Simulation summary

SrScNiAs$_2$ (I$\bar{4}$m2)
functional: GGA-PBEsol
lowest zone-centre optic mode frequency (negative when imaginary): 96.95 cm-1

Cu$_2$Al$_3$ (P$\bar{3}$m1)
functional: TM
DOS within ~0.2 eV of E$_F$: 0.238 states/eV per atom

CaPdAgSi$_2$ (I$\bar{4}$m2)
functional: r²SCAN
(ρλ)_c: 9.040 10⁻¹⁶ Ω m²

HgTl2PbCl4 (C2/m), -3% biaxial strain in the (100) plane
functional: r²SCAN
longest Cl–X distance (X = first-shell neighbor): 3.162 Å
lattice strain perpendicular to the (100) planes: 5.060 %

Li$_2$Mg$_2$InGaO$_6$ (C2)
functional: GGA-PBEsol
lowest zone-centre optic mode frequency (negative when imaginary): 159.9 cm-1

Y2NiSi (Amm2)
functional: GGA-PBEsol
K$_0$: 82 GPa

BaSrTe$_2$O$_8$ (R$\bar{3}$)
functional: MACE-MPA-0+D3(BJ) (machine-learned potential)
volume per atom: 17.2 Å3/atom

Sn$_3$S$_2$Se$_4$ (P$\bar{3}$m1)
functional: DFT-LDA
lowest zone-centre optic mode frequency (negative when imaginary): 20.50 cm-1